compound, symmetry, functional, result
cobalt platinum selenide Co3PtSe8, C2/m, r2SCAN+rVV10, free-carrier plasma frequency 3.74 eV; RMS Fermi velocity 4.44 ×10⁵ m/s; ρλ 16.8 ×10⁻¹⁶ Ω m²; smallest principal plasma frequency 2.90 eV; plasma frequency along the direction where it is highest 4.15 eV; ρλ along the most favorable axis 14.0 ×10⁻¹⁶ Ω m²
scandium gallium aluminum oxide ScGa2AlO6, C2/c, r2SCAN meta-GGA, electron effective mass along a direction 2° from [101] 0.39 m_e; electron effective mass me* at 25° from c 0.41 m_e; electron effective mass me* along the b direction 0.42 m_e
CoV3(PO4)4, P1, r2SCAN+U, stiffness matrix element C45 -0.8 GPa; stiffness matrix element C46 -4.2 GPa; stiffness matrix element C56 -3.6 GPa
Hf2FeCo, Fm-3m, r2SCAN meta-GGA, log-log slope of magnetic moment versus volume 2.14; bulk modulus B 157 GPa